trigonal CsTlZn2Sb2 (space group P-3m1), neutral zinc-on-antimony antisite (ZnSb), 24-atom simulation cell by DFT (r2SCAN) (remark: doubtful: the moment doesn't fit the electron count, so bands are partly filled on this k-mesh) → theoretical E_LUMO − E_HOMO 0.000 eV
monoclinic Ca2CoWO6 (space group P2_1/c) by BEEF-vdW → theoretical E_LUMO − E_HOMO 0.239 eV
monoclinic CdIn4Sb4S (space group Cm), germanium dopant on an antimony site (GeSb) (site 4 of 4), site fraction 1/12 by hybrid DFT (HSE06) → theoretical E_LUMO − E_HOMO 0.000 eV
Al2SiO5 (space group Pnnm), As substituting for Si, 1 in 4 by DFT (r2SCAN) → theoretical E_LUMO − E_HOMO 1.090 eV
orthorhombic NaHCN2 (space group Pbcm), gallium dopant on a carbon site (GaC), site fraction 1/8 by LAK → theoretical E_LUMO − E_HOMO 1.600 eV
triclinic In3Ga2AlAs6 (space group P1) by vdW-DF3-opt2 → theoretical E_LUMO − E_HOMO 0.000 eV
stannite-type CZTSe, tungsten dopant on a copper site (WCu), site fraction 1/8 by DFT (r2SCAN) → theoretical E_LUMO − E_HOMO 0.000 eV
hexagonal ZrSe2 (zirconium diselenide) (space group P6_3mc), antimony dopant on a selenium site (SbSe) (site 2 of 2), site fraction 1/16 by HSE06+D3(BJ) → theoretical E_LUMO − E_HOMO 0.000 eV
Li2MgRuO4 (space group P2/m) by hybrid DFT (HSE06) → theoretical E_LUMO − E_HOMO 1.926 eV, maximum spin magnetic moment on a single atom 1.314 μ_B
rhombohedral In3GaAs3Sb (space group R3m), neutral gallium-site vacancy (VGa), 32-atom simulation cell by hybrid DFT (HSE06) → theoretical E_LUMO − E_HOMO 0.000 eV
orthorhombic Y2Sc5GaN8 (space group C222), neutral nitrogen-site vacancy (VN) (next to 1 Ga, 4 Sc and 1 Y), 32-atom simulation cell by DFT (PBEsol) → theoretical E_LUMO − E_HOMO 0.000 eV
tetragonal HfGeS (space group P4/nmm) by hybrid DFT (HSE06) → theoretical E_LUMO − E_HOMO 0.000 eV